| Compound | Symmetry | System | Theory | Remark | Result |
|---|---|---|---|---|---|
| gaseous ScCp2Br | - | name: bromobis(cyclopentadienyl)scandium | r2SCAN-D4//ωB97X-D3(BJ) | not checked against measurements | vertical ionization potential 7.79 eV; adiabatic IP 7.72 eV; vertical electron affinity (VEA) 0.59 eV; adiabatic electron affinity 0.85 eV; vertical photodetachment energy of the anion 0.85 eV |
| TiB<sub>2</sub> | P6/mmm, no. 191 | AlB2-type structure, in tension along [0001], other stresses relaxed | DFT (r2SCAN) | past the first instability in r2SCAN | length of the most stretched Ti–B bond at 27.5% tensile strain 2.675 Å; length of the most stretched Ti–B bond at 30% tensile strain 2.705 Å; length of the most stretched Ti–B bond at 32.5% tensile strain 2.735 Å; length of the most stretched Ti–B bond at 35% tensile strain 2.766 Å; length of the most stretched Ti–B bond at 37.5% tensile strain 2.796 Å; length of the most stretched Ti–B bond at 40% tensile strain 2.826 Å |
| hydrogen-terminated GaN(0001) surface | - | reaction B(C2H5)3(g) + H* → B(C2H5)2* + C2H6(g) (exchange with a surface group; the molecule's C atom bonds to the surface group's H atom, and the rest of the molecule stays on the surface) at a surface Ga atom, H on three top atoms in four, 1.05 nm² cell | transition-state theory on rev-vdW-DF2//r2SCAN+rVV10 | not checked against measurements; a lower path may exist | log10 of the rate constant in s⁻¹ from the adsorbed state at 700 °C 4.3; log10 of the rate constant in s⁻¹ from the adsorbed state at 900 °C 5.7; log10 of the rate constant in s⁻¹ from the adsorbed state at 1100 °C 6.7 |
| pristine MgO (100) facet | - | C atom (bonded to O and 2 C) of intact adsorbed hexafluoroacetylacetone (enol), coverage 0.71 per nm² | r2SCAN ΔSCF on r2SCAN+rVV10 geometries | not checked against measurements; at best metastable, as a reacted form is lower; a bond of the surface opens | initial-state part of the C 1s shift (relative to C bonded to O and 2 C in gaseous Hhfac, 1.31, 1.36 and 1.52 Å from its heavy neighbours) -2.15 eV |
| amorphous Ga-Zn oxide (Ga:Zn = 5:1) | - | Zn atom (bonded to 4 O; 2.78 Å from the defect) at an O vacancy holding one H (charge +1; as H on metal; the missing O was bonded to 3 Ga; nearest metals Ga at 1.8 Å, Ga at 1.8 Å, Ga at 2.0 Å, Zn at 2.9 Å and Ga at 3.0 Å) | DFT (r2SCAN) | not checked against measurements; a learned potential made the glass; without the cell's charged background, about 0.2 eV higher per unit of positive charge; with the core hole its sign may differ | Zn 1s binding energy shift in the initial-state approximation, relative to the Zn mean in the pristine film 0.12 eV; initial-state chemical shift of the Zn 1s XPS binding energy from the same atom's defect-free value 0.06 eV |
| oxidation of Si(SiH<sub>3</sub>)F<sub>2</sub>-H at its Si-H bond by H<sub>2</sub>O<sub>2</sub> with added HF in aqueous solution (cluster model of Si) | - | 3 further explicit waters, etchant at 1 mol/L, its parts already together, multistep oxidation | ωB97M-V/C-PCM//B3LYP-D4 | this method missed its lab check | free energy of the pre-reaction complex with respect to the isolated reactants at 25 °C 24.1 kJ/mol; ΔG(separated reactants → intermediate adduct) at 25 °C 47.1 kJ/mol; Gibbs free energy change from the separate reactants to transition state 2 (O–H bond formation, Si–H and O–O bond rupture, H transfer) at 25 °C 92.0 kJ/mol; product-complex free energy at 25 °C, referenced to the free reactants -444.2 kJ/mol |
| otherwise H-terminated 3C-SiC(001)-(2×1) surface | - | reaction SiH3* → SiH2* + H* (decomposition of an adsorbed fragment; the group's H moves to a surface Si atom that is bonded to its site) at the two atoms of one dimer (Si-SiH3 and bare Si), 1.52 nm² cell | HSE06-D3(BJ)//r2SCAN+rVV10 | not checked against measurements | reaction energy -0.03 eV |
| an SnS-type monolayer of PbSnSeTe (Sn and Te above, Pb and Se below) | - | in a form with no polar shift, on the polar form's lattice | r2SCAN+rVV10 | not checked against measurements | energy difference ΔE relative to the polar phase 2.44 meV per 4-atom cell |